compound, case, method, remark, "log10 gas pressure (bar, 25 °C)", "log10 gas pressure (bar, 100 °C)", "log10 gas pressure (bar, 400 °C)"
an extra He atom in amorphous Ru50Ta50, "mean over cells, most stable site half filled in equilibrium with ideal He gas", RPBE on rescaled r2SCAN geometries, "not checked against measurements; a site's energy may be too low, if the glass itself settled; a learned potential made the glass", 53.9, 44.3, 27.3
excess bromine atom in a-Ti₃₇Al₂₇C₃₆, "average over simulation cells, lowest-energy site half occupied, in equilibrium with Br₂ treated as an ideal gas", DFT-r2SCAN, "not checked against measurements; a most stable site has a host atom moved to another place, and a lower one may have been missed; a site's energy may be too low, if the glass itself settled; the glass itself settled at a site, which makes this unsure; a learned potential made the glass", 5.9, 6.6, 7.6
excess chlorine atom in a-Ta₄N₅, "average over simulation cells, lowest-energy site half occupied, in equilibrium with Cl₂ treated as an ideal gas", PBEsol on rescaled r2SCAN geometries, "not checked against measurements; a most stable site has a host atom moved to another place, and a lower one may have been missed; a cell of the glass isn't fully settled; a learned potential made the glass", -34.0, -25.3, -10.0
excess oxygen atom in a-Cu₅₀Zr₅₀, "cell average, θ = 1/2 at the most stable site, in equilibrium with ideal-gas triplet O₂", DFT-r2SCAN, "not checked against measurements; a site's energy may be too low, if the glass itself settled; a most stable site has a host atom moved to another place, and a lower one may have been missed; a learned potential made the glass", -188.7, -148.9, -78.6
an extra H atom in amorphous Ta50Si20N30, "mean over cells, most stable site half filled in equilibrium with ideal H2 gas", RPBE on rescaled r2SCAN geometries, not checked against measurements; a learned potential made the glass, 7.3, 7.2, 7.2
excess nitrogen atom in a-TiN, "average over simulation cells, lowest-energy site half occupied, in equilibrium with N₂ treated as an ideal gas", PBEsol on rescaled r2SCAN geometries, "not checked against measurements; a most stable site has a host atom moved to another place, and a lower one may have been missed; a learned potential made the glass", -66.2, -51.1, -24.4
an extra O atom in amorphous W4N, "mean over cells, most stable site half filled in equilibrium with ideal triplet O2 gas", RPBE on rescaled r2SCAN geometries, "not checked against measurements; a site's energy may be too low, if the glass itself settled; a most stable site has a host atom moved to another place, and a lower one may have been missed; the glass itself settled at a site, which makes this unsure; a cell of the glass isn't fully settled; the search's rougher settings may have chosen the wrong site or path; a learned potential made the glass", -67.4, -51.9, -24.5